HSE06-D3(BJ)//r2SCAN+rVV10 predicts that the reaction O-H* + O-Ta(NtBu)(NMe2)2* → (O)2Ta(NtBu)(NMe2)* + HNMe2 (later ligand exchange; following O-H* + Ta(NtBu)(NMe2)3 → O-Ta(NtBu)(NMe2)2* + HNMe2; the grafted Ta is bonded to one O of the surface) on SiO₂ (amorphous, OH coverage 4.1 nm⁻²) (periodic cell with a 1.45 nm² cross section) (remark: r2SCAN+rVV10 missed its lab check on barriers; may be largely strain; one patch of a glass that a learned potential made) has an activation barrier of 0.46 eV, a reverse barrier (from the adsorbed products) of 0.74 eV and an overall barrier (largest rise from any state to a later one, desorption included) of 0.71 eV.